Calculated properties

We ran r2SCAN on the point defect Be_Hf in baddeleyite-type hafnia (charge state 0) (remark: such values missed their lab check; metastable, as the same atoms form a lower defect) and found that its initial-state ΔE_B(O 1s) w.r.t. perfect crystal (one atom at r = 2.7 Å from defect center, higher-valued of 2 site types at this r) is -0.45 eV, its initial-state O 1s core-level binding energy shift relative to the pristine crystal, averaged over 2 atoms at 3.4 Å from the defect center (lower value of 2 inequivalent site types at that distance) is -0.04 eV, its initial-state ΔE_B(O 1s) w.r.t. perfect crystal (one atom at r = 3.4 Å from defect center, higher-valued of 2 site types at this r) is 0.06 eV, its O 1s XPS binding energy shift from the pristine host (initial-state approximation, one atom 4.2 Å away from the defect center) is 0.22 eV, its initial-state ΔE_B(O 1s), defective minus perfect crystal, for a single atom 5.8 Å from the defect centre (lower signed value of 2 site types there) is -0.16 eV and its initial-state ΔE_B(O 1s) w.r.t. perfect crystal (one atom at r = 5.8 Å from defect center, higher-valued of 2 site types at this r) is 0.25 eV.